Pt₅S₄ (#14); DFT (r2SCAN); DOS(EF) (with SOC): 0.31 per eV per atom; cohesive energy with SOC: 4.56 eV per atom
Ba₂CaCuGa₂F₁₄ (#15); DFT (r2SCAN); E_hull: 0.0 meV/atom; crystal binding energy relative to isolated atoms: 4.80 eV per atom; ρ: 4.84 g/cm³
ZnCrSnS₄ (#74); DFT (r2SCAN); average partial charge on zinc by Bader partitioning: 0.98 e; average partial charge on chromium by Bader partitioning: 1.38 e; average partial charge on tin by Bader partitioning: 1.48 e; average partial charge on sulfur by Bader partitioning: -0.96 e
ordered CoTe₀.₅Se₁.₅ (#12); r²SCAN+rVV10; cell volume per atom: 19.0 A^3/atom